First-principles data

VTiN₂ (R3̄m), uniaxial [112̄0] strain of -1.2% by PBEsol => cell volume per atom 9 Å³ per atom